According to transition-state theory on ωB97M-V//r2SCAN+rVV10 with a CCSD(T) cluster correction, the reaction O-H* + AlMe3 → O-AlMe2* + CH4 (first ligand exchange) on α-quartz SiO2(10-10) hydroxylated with 7.6 vicinal silanols per square nanometre (1.31 nm² cell) (remark: r2SCAN+rVV10 missed its lab check on barriers) has a log10 of the rate constant of crossing the barrier in s⁻¹ (from the adsorbed state, 400 °C) of 8.3.